First-principles data

When Ca4WSnO8 (space group P4/mmm) (on the lattice of Sr4WSnO8) is calculated with r2SCAN, the reflectance at 589 nm is 8.501 %, the refractive index at 589 nm is 1.790, the extinction coefficient at 589 nm is 0.203, the refractive index at 193 nm is 2.197 and the extinction coefficient at 193 nm is 0.902.
We ran HSE06 on AuIn₃P₂Te₂ (space group #115) and found that its theoretical band gap is 0.2 eV.
We ran r2SCAN on Hf3Ti3Ru4Ir2 (space group P4/mmm) and found that its volume is 16 Å³ per atom.
We ran MS0 on magnesium cadmium selenide (MgCdSe₂) (space group #115) and found that its hole mass (harmonic mean over directions) is 0.461 m_e.
When the Au-Zn compound AuZn₅ (space group #189) is calculated with PET-MAD-S 1.6 (machine-learned potential), the volume is 15 Å³ per atom.
We ran PBEsol on the Zr-Ta-Mn compound Zr₃TaMn₈ (space group #160) (FM) and found that its net magnetic moment is 0.5 μB per atom.
We ran r2SCAN+rVV10 on TiSn₃S₄Se₄ (space group #6) (uniaxial [010] strain of +1.5%) and found that its volume is 24 Å³ per atom.
We ran PBEsol on Sc3GaAl4N8 (space group Cm) (-1% biaxial strain in the (010) plane) and found that its energy relative to the unstrained cell is 2.160 meV/atom and its mean in-plane stress, positive in tension is -2.717 GPa.
When CuHg2InS4 (space group Cm) is calculated with PET-MAD-S 1.6 (machine-learned potential), the volume is 24 Å³ per atom.
We ran LDA on CoPtV2Si4 (space group Pm) and found that its net magnetic moment is 0.0 μB per atom.
We ran rev-vdW-DF2 on C₂₆H₂₀N₂O₄Se₄ (space group #15) and found that its theoretical band gap is 1.0 eV.
We ran PBEsol on PbHfN₂O₈ (space group #147) and found that its volume is 11 Å³ per atom.